First-principles data

compound, space group, system, method, remark, result
O vacancy near the amorphous SiO2/β-Ga2O3(-201) interface, -, "3.0 Å into the β-Ga2O3 from interface 2, at a site bonded to 4 Ga", HSE06, one site in one model; includes a wider rearrangement of the stack; not converged with the cell's size; this method missed its lab check, E(+2/0) − E_V(β-Ga2O3) 3.36 eV; transition level below conduction band of β-Ga2O3 (+2/0) 0.84 eV; defect level (+2/0) above E_V of a-SiO2 3.74 eV; (+2/0) charge transition level below the CBM of amorphous SiO2 3.73 eV
GaInZnO4, "R3m, no. 160", "substitutional As impurity at the O site, ordered model, (1 Ga + 3 Zn)-coordinated O site, neutral, 1 unpaired electron", r2SCAN, -, distance between As and its nearest Zn neighbour 2.32 Å; radial force constant of the shortest As–Zn pair 7.1 eV/Å²; interatomic distance r_As–Zn (2nd nearest Zn) 2.33 Å; As–Zn stretching force constant for the 2nd nearest Zn atom 6.0 eV/Å²; distance between As and its nearest Ga neighbour 2.34 Å; radial force constant of the shortest As–Ga pair 9.4 eV/Å²
gaseous CCl3I, -, name: trichloroiodomethane, binary-encounter-Bethe (BEB) theory on Hartree-Fock orbitals with an ωB97M-V threshold, this method missed its lab check, maximum total ionisation cross section by electron impact 15.7 Å²
(01-12) surface of α-AlF3 at its pentacoordinate site, -, "ligand transfer F* + SiCl2(CH3)2 → Cl* + SiFCl(CH3)2, which hands Cl to a top Al atom (originally bonded to 5 F), 1.92 nm² cell", HSE06-D3(BJ)//r2SCAN+rVV10, not checked against measurements, "lowest bound-state energy found, referenced to the separated reactants -1.62 eV"
N on O's site near the interface of SiO2 on the polar faces of GaN, -, "2.0 Å into the amorphous SiO2 from interface 2, the N face, (000-1), of GaN against SiO2, at a site bonded to 1 Ga + 1 Si", HSE06, one site in one model, "net magnetic moment (spin only) in charge state 0 1 μB; shortest bond distance from the N atom, to a neighbouring Si, charge state 0 1.667 Å; net atomic charge on the N atom from IAO population analysis, charge state 0 -0.70 e; largest Hirshfeld atomic magnetic moment, on N, in charge state 0 0.76 μB"
α-cristobalite SiO2(101) surface with a single-silanol density of 4.9 nm⁻², -, "reaction O-Mn(iPr-amd)* + H2O + H2O → O-Mn(OH)* + HiPr-amd + H2O (co-reactant's ligand exchange; following O-H* + Mn(iPr-amd)2 → O-Mn(iPr-amd)* + HiPr-amd; the grafted Mn is bonded to one O and one OH of the surface; iPr-amd = N,N'-diisopropylacetamidinato), 1.63 nm² cell", transition-state theory on ωB97M-V//r2SCAN+rVV10, r2SCAN+rVV10 missed its lab check on barriers; a barrierless path may exist; a lower path may exist; the products lie above the transition state, log10 k_ads→TS (k in s⁻¹) at 100 °C 4.0; log10 k_ads→TS (k in s⁻¹) at 200 °C 5.6; log10 k_ads→TS (k in s⁻¹) at 300 °C 6.6; log10 k_ads→TS (k in s⁻¹) at 400 °C 7.3
NaCl-type CaO with 8 Ba substituted for Ca per 16 formula units, -, "one quasi-random cell, stress-free", HSE06 on r2SCAN+rVV10 geometries, not checked against measurements, energy difference from 0.5 B1 CaO + 0.5 B1 BaO 225.8 meV per formula unit
amorphous ternary oxide containing gallium and zinc in a mole ratio of 1 to 1, -, "O atom (bonded to 3 Ga; 3.28 Å from the defect) at an O vacancy (charge +2; the missing O was bonded to 2 Ga and 1 Zn; nearest metals Zn at 2.0 Å, Ga at 2.2 Å, Ga at 2.9 Å, Zn at 3.3 Å and Ga at 3.5 Å)", r2SCAN, such values missed their lab check; a learned potential made the glass, ¹⁷O C_Q 6.08 MHz; asymmetry parameter η of the electric field gradient tensor 0.29
bare Ir(111), -, "band of the C-C stretch of CH bonded to two C and Ir (mixed with the bend of CH bonded to two C and Ir; the highest in wavenumber of 3 such; one mode per cell) at the reacting site after the step RuCp2 → Ru(C5H5)* + C5H5*, 1.0 nm² cell", PBEsol, such values missed their lab check in r2SCAN+rVV10; the product may have lower forms, harmonic vibrational wavenumber ν̃ 1280 1/cm
single Co adatom on Mo(110) with 0.25 ML Ti substituted into the top layer, -, -, transition-state theory on PBEsol with r2SCAN+rVV10's prefactor, not checked against measurements; functionals disagree on its spin; the added element's arrangement is assumed, per-path rate constant for hopping in the lowest-barrier direction at 25 °C 5.1 s⁻¹; per-path rate constant for hopping in the lowest-barrier direction at 100 °C 1100 s⁻¹; per-path rate constant for hopping in the lowest-barrier direction at 250 °C 550000 s⁻¹; per-path rate constant for hopping in the lowest-barrier direction at 400 °C 1.7e+07 s⁻¹
amorphous HfO2 on amorphous In3GaZn2O8, -, Hf atom (bonded to 6 O at 1.94 to 2.68 Å; 3.2 Å from the defect's centre; 4.7 Å into the amorphous HfO2 from the interface) at an O vacancy (charge 0; 5.5 Å into the amorphous HfO2 from the interface) in a stack, r2SCAN ΔSCF on HSE06 geometries, atoms' shifts narrowly missed their lab check; one small model of the interface; the frozen core made Hf's shifts 21% too large in test molecules, "ΔBE (Hf 4f, same atom, with defect minus without) -0.30 eV"
oxygen vacancy in amorphous gallium–zinc oxide (Ga:Zn atomic ratio 5:1), -, 174-atom sample no. 5, DD-PBE0 + transition-state theory with r2SCAN prefactors, a learned potential made the glass; not checked against measurements; corrected for the glass's own relaxation, "log10 defect diffusivity (cm²/s), 100 °C, E_F at conduction band minimum, trapping at q = 0 -44.8; log10 defect diffusivity (cm²/s), 200 °C, E_F at conduction band minimum, trapping at q = 0 -35.5; log10 defect diffusivity (cm²/s), 300 °C, E_F at conduction band minimum, trapping at q = 0 -29.4; log10 defect diffusivity (cm²/s), 400 °C, E_F at conduction band minimum, trapping at q = 0 -25.1"
diamond cubic Si, Fd-3m, "Ge on Si's site next to Se on Si's site, charge +1, spin 1/2, about C3v symmetry, nucleus: Si with 4 Si at 2.35 to 2.36 Å, 9.96 Å from the atom with the most spin, mean of 3 alike", PBEsol on HSE06 geometries, probably depends on the cell's size; the isotropic part lacks core polarization, ²⁹Si isotropic hyperfine coupling constant -13.7 MHz; anisotropic ²⁹Si hyperfine constant b (A∥ = a + 2b) -0.35 MHz
gaseous Zn(NHtBu), -, name: (tert-butylamido)zinc, binary-encounter-Bethe (BEB) theory on G0W0 levels//ωB97X-D3(BJ), not checked against measurements, "k_ion (Maxwellian electrons, k_BT = 2 eV) 7.6e-16 m³/s; k_ion (Maxwellian electrons, k_BT = 3 eV) 4.7e-15 m³/s; k_ion (Maxwellian electrons, k_BT = 5 eV) 2.6e-14 m³/s; k_ion (Maxwellian electrons, k_BT = 10 eV) 1.3e-13 m³/s"
"slab model of the orthorhombic Pca21 ZrO2 (001) surface (free-standing, 6 cation layers)", -, "polar axis c, 1×2 cell, with 2 × (OH⁻ added on the positive face and H⁺ added on the negative face), doped with 1 Nb for Zr and 1 N for O per 53 Å² cell, dopants in the outermost cation layer at the polarization's positive face", r2SCAN+rVV10, not checked against measurements; includes a lasting rearrangement of the host, "mean bond-vector displacement upon doping in cation plane 1, counted from the positive polarization face 0.35 Å; mean bond-vector displacement upon doping in cation plane 2, counted from the positive polarization face 0.18 Å; mean bond-vector displacement upon doping in cation plane 3, counted from the positive polarization face 0.09 Å; mean bond-vector displacement upon doping in cation plane 4, counted from the positive polarization face 0.03 Å; mean bond-vector displacement upon doping in cation plane 5, counted from the positive polarization face 0.01 Å; mean bond-vector displacement upon doping in cation plane 6, counted from the positive polarization face 0.01 Å"
outward diffusion of carbon at the Si/Ti-terminated C54-TiSi2(131) surface, -, "axes a < b < c, 1.4 C atoms/nm², from its most stable site up to 2.15 Å deep to that on the surface", RPBE on rescaled rev-vdW-DF2 geometries, not checked against measurements; a host atom moved far off its site; a lower minimum on the inner side makes the barrier from there higher; the highest saddle may be that of a move along the surface; the saddle leads to a state with a displaced host atom, overall barrier height excluding zero-point energy 0.26 eV
a-Ga2O3, -, "O atom (bonded to 3 Ga; 3.70 Å from the defect) at interstitial H (charge -1; as H on metal; nearest metals Ga at 1.5 Å, Ga at 2.6 Å, Ga at 2.6 Å, Ga at 2.7 Å and Ga at 3.4 Å)", r2SCAN, "not checked against measurements; a learned potential made the glass; usually not the lowest form at this charge; without the cell's charged background, about 0.2 eV higher per unit of positive charge; with the core hole its sign may differ", initial-state O 1s binding energy relative to the average for oxygen in the defect-free film -0.02 eV; initial-state O 1s core-level binding energy shift relative to the same atom in the defect-free structure 0.01 eV
TiSi, Pnma, "Au migration by the vacancy mechanism, on Si's site, paired with a vacancy of Si, axes b < c < a", optB86b-vdW on r2SCAN geometries, not checked against measurements, solute–vacancy binding energy (positive = attractive) 0.10 eV
amorphous ternary oxide containing indium and gallium in a mole ratio of 1 to 2, -, "O atom (bonded to 1 In and 2 Ga; 3.05 Å from the defect) at an O vacancy holding one H (charge +1; as H on metal; the missing O was bonded to 3 Ga; nearest metals Ga at 1.9 Å, Ga at 1.9 Å, Ga at 2.6 Å, In at 3.2 Å and Ga at 3.3 Å)", HSE06 on r2SCAN geometries, such values missed their lab check; a learned potential made the glass, ¹⁷O C_Q 6.34 MHz
bare Al(111), -, "reaction Ni(CO)4 → Ni(CO)3* + CO* (dissociative adsorption), 1.10 nm² cell", RPBE//r2SCAN+rVV10, not checked against measurements, "E_ads before reaction (negative = bound) 0.79 eV; product energy referenced to the separated reactants 0.23 eV; energy of the product at the best site found, relative to the separated reactants 0.18 eV"
wurtzite GaN, "P63mc, no. 186", "complex formed by a substitutional B impurity at the Ga site and a N vacancy defect, charge +3, Cs symmetry, local vibrational mode: the highest of 9", r2SCAN, -, ω_harm 948 1/cm; harmonic LVM frequency for ¹⁰B instead of ¹¹B at the defect B site 980 1/cm
amorphous phase of In-Ga-Zn-O with 2:1:1 cation stoichiometry, -, hydroxyl's O at an O vacancy holding two H (charge +2), r2SCAN, such values missed their lab check; a learned potential made the glass; some sites include a lasting rearrangement of the glass, "8-site mean of the magnitude of C_Q = eQV_zz/h for O-17 5.88 MHz; ¹⁷O C_Q magnitude (min of 8 sites) 4.65 MHz; maximum magnitude of the ¹⁷O quadrupolar coupling constant C_Q over 8 sites 6.68 MHz; site-to-site variation in the absolute ¹⁷O quadrupole coupling constant C_Q (1σ, 8 sites) 0.77 MHz"
AlTiN2, "I41/amd, no. 141", "migration of the Cl interstitial, at rest Cl takes a site of N and pushes that atom out, in the fastest direction, within the (001) plane, under 1 bar each of HCl and H2, as if the solution stayed dilute and no compound formed", r2SCAN + harmonic transition-state theory, "not checked against measurements; the small cell strains the interstitial, raising its energy; the small cell strains the saddle, raising its energy; a lower path may have been missed", log₁₀ of the permeability Φ (atoms m⁻¹ s⁻¹) at 100 °C -147.0; log₁₀ of the permeability Φ (atoms m⁻¹ s⁻¹) at 400 °C -74.1; log₁₀ of the permeability Φ (atoms m⁻¹ s⁻¹) at 800 °C -40.3
amorphous ternary oxide containing indium and zinc in a mole ratio of 2 to 1, -, "In atom (bonded to 5 O; 3.33 Å from the defect) at interstitial H (charge -1; as H on metal; nearest metals Zn at 1.7 Å, In at 2.0 Å, Zn at 2.5 Å, In at 3.1 Å and In at 3.3 Å)", r2SCAN, "such values missed their lab check, which had only other elements; a learned potential made the glass; usually not the lowest form at this charge; includes a lasting rearrangement of the glass; the sign means little, as η is near 1", ¹¹⁵In quadrupolar coupling constant C_Q -166 MHz; asymmetry parameter η of the electric field gradient tensor 0.97